Calculated properties

formula	symmetry	system	functional	remark	result	expt.
triclinic Zn2PbSiSbP3	P1	-	SCAN0	-	calculated smallest direct gap 1.578 eV	-
tetragonal SnCd4Se5	I-4	-	B3LYP	-	calculated smallest direct gap 2.499 eV	-
tetragonal MgZnTe2	I-42d	(110) plane strained biaxially by -0.5%	HSEsol+SOC	-	calculated smallest direct gap 2.439 eV; energy relative to the unstrained structure 0.349 meV per atom; average of the two in-plane principal stresses (tension taken as positive) -0.369 GPa	-
tetragonal Ag2BaSrSb2	P-4m2	with the lattice vectors of Na2BaSrSb2	DFT-HSE06	-	calculated smallest direct gap 0.788 eV	-
rhombohedral Sn3Ge2SiN8	R3m	under 3 GPa	DFT (LDA)	-	calculated smallest direct gap 0.901 eV	-
rhombohedral YAgOS	R-3m	with the lattice vectors of YAgOSe	TASK	-	calculated smallest direct gap 1.775 eV	-
rhombohedral Ga4AlPAs4	R3m	(0001) plane strained biaxially by -2.25%, remaining dimensions unchanged	mBJ	-	calculated smallest direct gap 1.798 eV	-
monoclinic Cd2La2CuAgP4	Cm	with the lattice vectors of Mg2La2CuAgP4	HSE12	-	calculated smallest direct gap 1.118 eV	-
cubic CsRbNaAlH6	F-43m	(001) plane strained biaxially by +1%	HISS	-	calculated smallest direct gap 4.099 eV	-
rhombohedral BeZn4SSe4	R3m	-	DFT-r2SCAN	-	calculated smallest direct gap 2.218 eV	-
tetragonal NaCuHgSnS4	I-4	-	PBE0	-	calculated smallest direct gap 1.984 eV	-
TiSiO4	F-43m	-	v2-sregTM	-	calculated smallest direct gap 4.614 eV	-
monoclinic arsenic triselenide	C2/m	uniaxially strained by +3% along [100], zero transverse strain	HISS	-	calculated smallest direct gap 1.385 eV	unstrained As2Se3 (phase not stated): smallest direct gap 2.2 eV (single crystal, optical absorption and photoconduction)
tetragonal NaCdPSe4	I-4	-	vdW-DF3-opt2	-	calculated smallest direct gap 2.116 eV	-
hexagonal SrCuP	P6_3/mmc	-	HSEsol	doubtful	calculated smallest direct gap 1.166 eV	-
orthorhombic KZrF5	Immm	(001) plane strained biaxially by -1.5%	DFT-HSE06	-	calculated smallest direct gap 8.321 eV	-
monoclinic silver gallium sulfide	Cc	with the lattice vectors of AuGaS2	DFT-HSE06	-	calculated smallest direct gap 2.280 eV	unstrained AgGaS2 (chalcopyrite, I-42d): band gap 2.69 eV (300 K, direct)
trigonal TiSnPtS6	P3m1	under +3.6% shear between [1-100] and [11-20]	HSE06+D3(BJ)	-	calculated smallest direct gap 0.864 eV; energy relative to the unstrained structure 5.095 meV per atom; τ_shear 2.358 GPa	-
CdZnGeO4	Imma	on the lattice of CdZnSnO4	GW (G₀W₀@r²SCAN)	-	calculated smallest direct gap 1.611 eV	-
trigonal SnHgS2	P3m1	under uniaxial strain of +0.5% in the [11-20] direction	DFT (LDA)	-	calculated smallest direct gap 0.745 eV	-
Ga3AlPAs3	R3m	-2.4% biaxial strain in the (11-20) plane	DD-r²SCANH	-	calculated smallest direct gap 1.829 eV	-
orthorhombic HfPb2GeO8	Cmmm	-	HSE03	-	calculated smallest direct gap 1.717 eV	-
zinc-blende SiGe	-	under uniaxial strain of +2.25% in the [110] direction	DFT-PBEsol	-	calculated smallest direct gap 1.367 eV	-
trigonal Cd6Zn2SSe7	P3m1	(0001) plane strained biaxially by +3%	DFT-PBEsol	-	calculated smallest direct gap 0.626 eV	-